Calculated properties

We ran PBE on LuFeAl (Amm2, no. 38) and found that its net spin moment is 0.51 μB per atom. Measurements on LuFeAl (MgZn2 type, P63/mmc) find a saturation moment per atom of 0.033 μB. We ran r2SCAN on an isolated sheet of GaSe and found that its electron affinity is 3.58 eV.